Computed values

Compound  Space group  Case  Theory  Remark  Result  measured
CuCd  No. 123  -  PBEsol  -  density of states within about 0.2 eV of the Fermi level 0.256 states/eV per atom; mean Fermi velocity 13.84 10⁵ m/s; shear modulus (Hill average) 27.89 GPa; Young's modulus (Hill average) 77.08 GPa; elastic constant C11 124.4 GPa; elastic constant C12 98.52 GPa  -
WGeSi  No. 43  in the unit cell of TiGeSi  PW91  -  density of states within about 0.2 eV of the Fermi level 0.308 states/eV per atom  -
α-MoB2  P6/mmm  -  r2SCAN+SOC  -  density of states within about 0.2 eV of the Fermi level 0.474 states/eV per atom; mean Fermi velocity 6.668 10⁵ m/s  -
Y2C  No. 166  uniaxial strain ∥ [0001]: +3%, transverse dimensions constant  PBE  -  density of states within about 0.2 eV of the Fermi level 0.916 states/eV per atom; mean Fermi velocity 2.295 10⁵ m/s; energy relative to the unstrained cell 5.908 meV/atom; uniaxial stress, positive in tension 2.663 GPa  -
A15 V3Sb  -  -  LDA (VWN)  doubtful  density of states within about 0.2 eV of the Fermi level 0.578 states/eV per atom  -
NiAs-type NiBi  No. 194  -  PBEsol  -  density of states within about 0.2 eV of the Fermi level 0.631 states/eV per atom; mean Fermi velocity 6.079 10⁵ m/s; shear modulus (Hill average) 44.03 GPa; Young's modulus (Hill average) 116.0 GPa; elastic constant C11 154.2 GPa; elastic constant C12 76.36 GPa  -
hcp Ag  -  -  PBE+D3  -  density of states within about 0.2 eV of the Fermi level 0.277 states/eV per atom; mean Fermi velocity 13.05 10⁵ m/s; Drude plasma energy (mean over directions) 9.098 eV; Drude plasma energy (in the basal plane) 9.120 eV; Drude plasma energy (along c) 9.055 eV; resistivity times mean free path, ρλ (mean over directions) 8.310 10⁻¹⁶ Ω m²  Ag (Fm-3m): plasma energy = 9 eV, plasma energy = 8.81 eV, plasma energy = 9.02 eV (Drude fit to optical data)
shandite-type Ni3Sn2S2  R-3m  +1.5% biaxial strain in the (0001) plane, other dimensions held  LDA  -  density of states within about 0.2 eV of the Fermi level 0.503 states/eV per atom; energy relative to the unstrained cell 4.191 meV/atom; mean in-plane stress, positive in tension 2.784 GPa  -
MoZr2C2N  No. 156  -  LDA  -  density of states within about 0.2 eV of the Fermi level 0.365 states/eV per atom  -
LuAuGe  No. 186  at 12 gigapascals  revPBE  -  density of states within about 0.2 eV of the Fermi level 0.147 states/eV per atom  -
WIr2Ag  P4/mmm  -  PBE  -  density of states within about 0.2 eV of the Fermi level 0.811 states/eV per atom; mean Fermi velocity 5.120 10⁵ m/s  -
Ti2ZrC3  No. 139  -  PBE  -  density of states within about 0.2 eV of the Fermi level 0.140 states/eV per atom  -
TaNbC2  No. 187  -  PBE  -  density of states within about 0.2 eV of the Fermi level 0.447 states/eV per atom; mean Fermi velocity 5.932 10⁵ m/s  -
Cu3Sb  Fm-3m  -  PBEsol  -  density of states within about 0.2 eV of the Fermi level 0.325 states/eV per atom; mean Fermi velocity 6.459 10⁵ m/s  -
rutile RuO2  -  +3% biaxial (001) strain at constant perpendicular cell length  r2SCAN  -  density of states within about 0.2 eV of the Fermi level 0.553 states/eV per atom; energy relative to the unstrained cell 32.07 meV/atom; mean in-plane stress, positive in tension 15.35 GPa  -
Li3Ga2  No. 166  -  PW91  -  density of states within about 0.2 eV of the Fermi level 0.196 states/eV per atom  -
D022-TiGa3  No. 139  -  r2SCAN  -  density of states within about 0.2 eV of the Fermi level 0.332 states/eV per atom; mean Fermi velocity 6.016 10⁵ m/s; Drude plasma energy (mean over directions) 4.819 eV; Drude plasma energy (in the basal plane) 4.977 eV; Drude plasma energy (along c) 4.489 eV; resistivity times mean free path, ρλ (mean over directions) 14.35 10⁻¹⁶ Ω m²  -
Nb2CSn MAX phase  P63/mmc  -  PBEsol  -  density of states within about 0.2 eV of the Fermi level 0.437 states/eV per atom  -
body-centered cubic K  -  -2% strain applied along the [110] axis  LDA  -  density of states within about 0.2 eV of the Fermi level 0.661 states/eV per atom; mean Fermi velocity 8.677 10⁵ m/s; Drude plasma energy (mean over directions) 4.701 eV; resistivity times mean free path, ρλ (mean over directions) 19.15 10⁻¹⁶ Ω m²; energy relative to the unstrained cell 0.218 meV/atom; uniaxial stress, positive in tension -0.103 GPa  unstrained K (bcc, Im-3m): plasma energy = 3.72 eV (optical)
HfZrN2  R3m  -  PBEsol  -  density of states within about 0.2 eV of the Fermi level 0.337 states/eV per atom; mean Fermi velocity 6.356 10⁵ m/s; shear modulus (Hill average) 83.15 GPa; Young's modulus (Hill average) 218.8 GPa; elastic constant C11 314.8 GPa; elastic constant C12 143.3 GPa  -
SrGa2  No. 191  -  r2SCAN  -  density of states within about 0.2 eV of the Fermi level 0.402 states/eV per atom; mean Fermi velocity 5.636 10⁵ m/s  -
NaGe2  No. 164  in the unit cell of SrGe2  r2SCAN+D3(BJ)  -  density of states within about 0.2 eV of the Fermi level 0.426 states/eV per atom; mean Fermi velocity 5.063 10⁵ m/s  -
ScS  No. 225  in the unit cell of ScSe  PBE  -  density of states within about 0.2 eV of the Fermi level 0.685 states/eV per atom; mean Fermi velocity 5.915 10⁵ m/s  -
Ag2BC2  No. 139  -  LDA  -  density of states within about 0.2 eV of the Fermi level 0.338 states/eV per atom  -
MgLiBi  No. 216  -  LDA  -  density of states within about 0.2 eV of the Fermi level 0.241 states/eV per atom; mean Fermi velocity 6.679 10⁵ m/s  -
beta′-AuZn  -  -  r2SCAN  -  density of states within about 0.2 eV of the Fermi level 0.228 states/eV per atom; mean Fermi velocity 15.26 10⁵ m/s; Drude plasma energy (mean over directions) 9.642 eV; resistivity times mean free path, ρλ (mean over directions) 8.305 10⁻¹⁶ Ω m²  -
A15 V3Sn  -  -  LDA (VWN)  -  density of states within about 0.2 eV of the Fermi level 1.486 states/eV per atom  -
Ti3CdC  Pm-3m  -  PBE  -  density of states within about 0.2 eV of the Fermi level 0.723 states/eV per atom; shear modulus (Hill average) 99.66 GPa; Young's modulus (Hill average) 243.5 GPa; elastic constant C11 305.4 GPa; elastic constant C12 65.96 GPa; elastic constant C44 88.16 GPa  -
MgPd3  I4/mmm  -  LDA (VWN)  -  density of states within about 0.2 eV of the Fermi level 0.687 states/eV per atom; mean Fermi velocity 2.806 10⁵ m/s  -
AlB2-type ZrB2  P6/mmm  -  PBE+SOC  -  density of states within about 0.2 eV of the Fermi level 0.106 states/eV per atom  -
Rb  No. 229  -  PBEsol  -  density of states within about 0.2 eV of the Fermi level 0.896 states/eV per atom; mean Fermi velocity 7.294 10⁵ m/s  -
TiWMoAl  No. 216  -  PBEsol  -  density of states within about 0.2 eV of the Fermi level 1.030 states/eV per atom; mean Fermi velocity 2.516 10⁵ m/s; shear modulus (Hill average) 44.94 GPa; Young's modulus (Hill average) 125.7 GPa; elastic constant C11 221.2 GPa; elastic constant C12 197.4 GPa  -